Computed values

With r²SCAN, we obtain for Ti8NiZn3 in P4/mmm a lattice parameter along the a axis of 2.997 Å, a unit cell dimension c of 20.93 Å, a density of 5.635 g/cm^3 and an average nearest-neighbor distance ⟨d_NN⟩ of 2.715 Å.
With PET-OMat-S (machine-learned potential), we obtain for SrCaMgAl₇ in P4̄m2, no. 115 a bulk modulus B_0 of 50 GPa.